## tetragonal BiOBr
HSE06+D3 results
calculated Eg^dir: 3.30 eV
mass per unit volume: 8.45 g/cm3
energy relative to competing phases: -94 meV per atom
lab value: smallest direct gap = 3.0 eV (293 K, optical absorption), density = 8.08 g/cm³ (tetragonal, 298 K)

## Ba3Ga2Al6 (space group I4/mmm)
PBE results
magnetic moment: 0.00 Bohr magnetons per atom

## AgBiCl6 (space group C2)
vdW-DF3-opt2 results
magnetic moment: 0.00 Bohr magnetons per atom

## LiCuNb2S4 (space group R-3m)
r2SCAN results
Wulff-averaged surface energy: 1.00 J m-2
proportion of the equilibrium particle surface occupied by the dominant facet type: 42 %
ECS flatness: 1.69
equilibrium crystal shape (ECS) elongation: 1
E_f of a 5 nm nanoparticle: -1.065 eV atom⁻¹

## tetragonal SnMgBa (space group P4/nmm)
r2SCAN results
mass per unit volume: 4.67 g/cm3
energy relative to competing phases: -89 meV per atom
atomization energy per atom: 3.03 eV atom⁻¹
density of states at the Fermi level: 0.09 per eV per atom

## rhombohedral Pd2CaBa2 (space group R-3)
r2SCAN results
V/N: 32.3 Å³ per atom

## hexagonal Al12PbO19 (space group P63/mmc)
r2SCAN results
heat of formation: -3.17 eV atom⁻¹

## tetragonal NiDySb2 (space group P4/nmm)
r2SCAN results
V/N: 22.0 Å³ per atom

## Nb2TeSe2O12 (space group C2)
HSE06+D3 results
calculated band gap: 4.18 eV

## tetragonal YNbO4 (space group I41/a)
PET-OMat, on slabs that it relaxed and DFT didn't results
area-weighted surface energy ⟨γ⟩ from the Wulff construction (MLIP-relaxed slabs, no DFT relaxation): 0.90 J m-2
Wulff area fraction of the predominant crystal form, from slabs optimized solely with a machine-learned interatomic potential: 31 %
Wulff shape flatness (slabs relaxed with an MLIP only): 1.29
elongation of the equilibrium crystal shape from slabs relaxed only with a machine-learning interatomic potential: 1
Wulff particle sphericity Ψ (slabs relaxed by MLFF only): 0.94

## cubic Ru2TiSc (331) surface (space group Fm-3m)
r2SCAN+rVV10 results
E_surf: 2.82 J m-2

## LiAu(IO3)4 (space group C2)
r2SCAN results
mass per unit volume: 5.24 g/cm3
energy relative to competing phases: 0 meV per atom
atomization energy per atom: 2.88 eV atom⁻¹

## monoclinic ordered Mg0.6Zn0.4F2 (space group C2/m)
r2SCAN results
calculated band gap: 5.63 eV

## cubic NbBrCl (space group F-43m)
r2SCAN results
V/N: 22.2 Å³ per atom

## trigonal Sn6Ni6Ta5 (space group P31m)
r2SCAN results
magnetic moment: 0.00 Bohr magnetons per atom

## rhombohedral SnNi2Ti2Sb (01-12) surface (space group R3m), spin polarisation off
r2SCAN+rVV10 results
E_surf: 1.80 J m-2

## orthorhombic Zn2HgF6 (space group Pbcn)
r2SCAN+rVV10 results
effective hole mass mh* along the direction of largest mass: 23.11 m0
energy separation between the highest and second-highest valence bands at the VBM k-point: 0.02 eV
minimum CB to CB+1 separation ΔE_min around the CBM: 0.42 eV
smallest energy separation to the next band among states near the valence band maximum: 0.00 eV
energy separation between the CBM and the opposite-spin conduction band edge: 0.00 eV
absolute VBM offset between spin channels: 0.00 eV

## orthorhombic Na3POS3 (space group Cmc21)
r2SCAN results
calculated band gap: 3.73 eV

## orthorhombic Al6AcBa (space group Pmm2)
r2SCAN results
mass per unit volume: 4.33 g/cm3
energy relative to competing phases: 11 meV per atom
atomization energy per atom: 3.74 eV atom⁻¹
density of states at the Fermi level: 0.38 per eV per atom

## monoclinic KNO2 (space group P21/c)
HSE06 results
calculated Eg^dir: 4.56 eV

## CrB-type GaLa (010) surface
PBE results
E_surf: 0.52 J m-2

## AgCuO2 (space group P63/mmc), no spin
r2SCAN results
heat of formation: -0.41 eV atom⁻¹

## GdCu (space group Pnma)
r2SCAN results
calculated band gap: 0.00 eV

## (H3O)Br (space group R3m)
r2SCAN results
ε∞ (r2SCAN): 2.58